Simulation summary

Formula; Symmetry; Case; Theory; Remark; Result
Mo; #229; Re substituting for Mo at the (112) coherent twin boundary; PBEsol on r2SCAN geometries; not checked against measurements; "segregation energy at the site closest to the fault plane (negative = bound) -0.143 eV; segregation energy at the lowest-energy site near the fault (negative = bound) -0.150 eV"
Au; #225; Rh_Au at the ISF on the (111) plane; PBEsol on r2SCAN geometries; not checked against measurements; "segregation energy at the site closest to the fault plane (negative = bound) 0.110 eV; segregation energy at the lowest-energy site near the fault (negative = bound) 0.012 eV"
Ru; P63/mmc; Mo on Ru's site at the top of the slip by 1/3[1-100] on (0001); RPBE on r2SCAN geometries; "not checked against measurements; the reference site may not be converged"; segregation energy at the site closest to the fault plane (negative = bound) -0.071 eV
AlP; #216; H in an interstitial site at the intrinsic (111) stacking fault, charge state +1; PBEsol on r2SCAN geometries; "not checked against measurements; the reference site may not be converged"; "minimum segregation energy over sites in the planar fault, for the side of the polar fault on which the defect has the lower energy, negative if bound to the fault -0.072 eV; minimum segregation energy over sites near the planar fault, for the side of the polar fault on which the defect has the lower energy, negative if bound to the fault -0.089 eV"
MoSi2; I4/mmm; Ti on Mo's site at the stacking fault on (110), with a shift of 1/4[1-11]; RPBE on r2SCAN geometries; not checked against measurements; segregation energy at the site closest to the fault plane (negative = bound) -0.254 eV
SiC; #186; Te_Si at the (4,4) quadruple Shockley stacking fault (4SSF) on (0001), 4H polytype, Zhdanov notation read towards the Si face, charge state 0; PBEsol on rescaled r2SCAN geometries (VASP); not checked against measurements; "stacking-fault segregation energy (site closest to the fault plane, bulk h-site reference, negative if favorable) -0.176 eV; ΔE_seg = E(lowest-energy site near fault) − E(bulk hexagonal site) -0.340 eV"
RuAl; #221; iron on a ruthenium site at an antiphase domain boundary lying on (110), 1/2[1-11] translation, with the structure then moved off ideal parallel to the fault plane; r2SCAN; not checked against measurements; "segregation energy at the site closest to the fault plane (negative = bound) 0.291 eV; segregation energy at the lowest-energy site near the fault (negative = bound) -0.041 eV"
WSi2; #139; substitutional Mg on the W site at a stacking fault on the (110) plane, fault vector 1/4[1-11]; PBEsol on r2SCAN geometries; not checked against measurements; "segregation energy at the site closest to the fault plane (negative = bound) 0.088 eV; segregation energy at the lowest-energy site near the fault (negative = bound) -0.207 eV"
GaP; F-43m; Tl on Ga's site at the coherent twin boundary on (111), a rotation twin, charge 0; PBEsol on rescaled r2SCAN geometries (VASP); not checked against measurements; segregation energy at the site closest to the fault plane (negative = bound) -0.030 eV
substitutional Sb on the Rh site 0.5 Å below the Si-terminated (011) surface of MnP-type RhSi; -; indexed with b < a < c, Sb off-site after relaxation; RPBE on rescaled rev-vdW-DF2 geometries; "the same calculation in rev-vdW-DF2 missed its lab check on pure metals; metastable, as the impurity lies lower away from the site; reference state: a whole plane shifted sideways, so it may depend on the slab's size; reference state: metastable, as a structure with a displaced host atom lies lower"; ΔE_seg (this site minus the equivalent site at 3.3 Å depth) -1.97 eV
GaAs; #216; Mg substituting for Ga at the (111) coherent twin boundary, ortho-twin, in the -1 charge state; PBEsol on rescaled r2SCAN geometries (VASP); "not checked against measurements; uncertain by about 0.005 eV from the potential step across the fault"; dopant segregation energy at the site closest to the fault plane, taken from the side of the polar fault with the lower dopant energy, negative values meaning segregation is favored -0.022 eV
Ge; #227; As substituting for Ge at the (111) coherent twin boundary, charge state 0, with its electron or hole retained, as under heavy doping; HSE06 on r2SCAN geometries (VASP); "not checked against measurements; the cell has little or no gap"; segregation energy at the site closest to the fault plane (negative = bound) -0.037 eV
Si in place of one Co atom 3.0 Å below the Co/Si-terminated CoSi(100) surface; -; -; r2SCAN+rVV10 on rescaled rev-vdW-DF2 geometries; "the same calculation in rev-vdW-DF2 missed its lab check on pure metals; the slab may have a lower magnetic state; metastable, as a structure with a displaced host atom lies lower"; ΔE_seg (this site minus the equivalent site at 4.3 Å depth) -0.55 eV
Ta; Im-3m; Zr on Ta's site at the coherent twin boundary on (112), after sliding sideways from the ideal structure; PBEsol on r2SCAN geometries; not checked against measurements; segregation energy at the site closest to the fault plane (negative = bound) -0.115 eV
substitutional Ga on the Si site 0.6 Å below the Ni-terminated δ-Ni2Si(100) surface; -; unit cell with b < a < c; BEEF-vdW on rescaled rev-vdW-DF2 geometries; the same calculation in rev-vdW-DF2 missed its lab check on pure metals; ΔE_seg (this site minus the equivalent site at 3.5 Å depth) -0.18 eV
CdTe; #216; Br substituting for Te at the (111) coherent twin boundary, ortho-twin, in the +1 charge state; r2SCAN; not checked against measurements; dopant segregation energy at the site closest to the fault plane, taken from the side of the polar fault with the lower dopant energy, negative values meaning segregation is favored -0.010 eV
Al3Sc; #221; Mo substituting for Al at the (111) coherent twin boundary, mirror-type twin boundary; RPBE on rescaled r2SCAN geometries (VASP); not checked against measurements; segregation energy at the site closest to the fault plane (negative = bound) -0.101 eV
W; #229; Pd substituting for W at the (112) coherent twin boundary; r2SCAN; not checked against measurements; "segregation energy at the site closest to the fault plane (negative = bound) -0.481 eV; segregation energy at the lowest-energy site near the fault (negative = bound) -0.755 eV"
Pt; #225; S substituting for Pt at the (111) coherent twin boundary; r2SCAN; "not checked against measurements; a lower structure may be missing"; segregation energy at the site closest to the fault plane (negative = bound) -0.153 eV
InP; F-43m; As on P's site at the coherent twin boundary on (111), a rotation twin, charge 0; r2SCAN; not checked against measurements; "segregation energy at the site closest to the fault plane (negative = bound) -0.002 eV; change in fault energy per 1% of sites, estimated for a dilute random solid solution 0.0 mJ/m²"
NiAl; Pm-3m; Ge on Al's site at the antiphase boundary on (112), with a shift of 1/2[11-1]; RPBE on r2SCAN geometries; not checked against measurements; segregation energy at the site closest to the fault plane (negative = bound) -0.250 eV
single Sn-for-Co substitution 0.7 Å under the terminating Si plane of CoSi2(111); -; structural relaxation displaces tin from the site; BEEF-vdW on rescaled rev-vdW-DF2 geometries; "the same calculation in rev-vdW-DF2 missed its lab check on pure metals; the thin clean slab is slightly more stable with its upper planes slid; reference state: metastable, as a structure with a displaced host atom lies lower"; ΔE_seg (this site minus the equivalent site at 3.8 Å depth) -2.76 eV
Si; #227; Cu occupying an interstitial site at a (111) extrinsic fault, charge state +1; HSE06 on r2SCAN geometries (VASP); "not checked against measurements; the reference site may not be converged"; E_seg at the lowest-energy site in or beside the fault (negative means bound) -0.040 eV
Cu; Fm-3m; Mg on Cu's site at the coherent twin boundary on (111); PBEsol on r2SCAN geometries; not checked against measurements; segregation energy at the site closest to the fault plane (negative = bound) -0.029 eV
Ir; #225; Al_Ir at the ISF on the (111) plane; PBEsol on r2SCAN geometries; not checked against measurements; segregation energy at the site closest to the fault plane (negative = bound) -0.299 eV
Al; Fm-3m; Pb on Al's site at the intrinsic stacking fault on (111); PBEsol on rescaled r2SCAN geometries (VASP); not checked against measurements; segregation energy at the site closest to the fault plane (negative = bound) -0.129 eV
GaN; #186; selenium replacing nitrogen at the prismatic stacking fault on the (11-20) plane, fault vector 1/2[1-101], defect charge q = +1; r2SCAN; not checked against measurements; segregation energy at the site closest to the fault plane (negative = bound) -0.474 eV
Ru-substituted IrSi(011) (Si-terminated, one Si → Ru, site depth 1.5 Å); -; unit cell with b < a < c; r2SCAN+rVV10 on rescaled rev-vdW-DF2 geometries; "the same calculation in rev-vdW-DF2 missed its lab check on pure metals; a whole plane shifted sideways, so it may depend on the slab's size; reference state: a whole plane shifted sideways, so it may depend on the slab's size"; ΔE_seg (this site minus the equivalent site at 4.5 Å depth) -0.35 eV
InN; #186; O solute atom at an N lattice site near the I2 SF on (0001), charge state +1; HSE06 on r2SCAN geometries; not checked against measurements; "dopant segregation energy at the site closest to the fault plane, taken from the side of the polar fault with the lower dopant energy, negative values meaning segregation is favored 0.082 eV; minimum segregation energy over sites near the planar fault, for the side of the polar fault on which the defect has the lower energy, negative if bound to the fault -0.006 eV"
Ag; Fm-3m; Se on Ag's site at the coherent twin boundary on (111); RPBE on rescaled r2SCAN geometries (VASP); not checked against measurements; segregation energy at the site closest to the fault plane (negative = bound) -0.016 eV
BN; #216; Ge_B at the ISF on the (111) plane, charge state +1; PBEsol on r2SCAN geometries; not checked against measurements; dopant segregation energy at the site closest to the fault plane, taken from the side of the polar fault with the lower dopant energy, negative values meaning segregation is favored -0.230 eV
InAs; #216; Al substituting for In at the (111) coherent twin boundary, ortho-twin, in the 0 charge state; PBEsol on r2SCAN geometries; not checked against measurements; "segregation energy at the site closest to the fault plane (negative = bound) 0.011 eV; segregation energy at the lowest-energy site near the fault (negative = bound) -0.007 eV"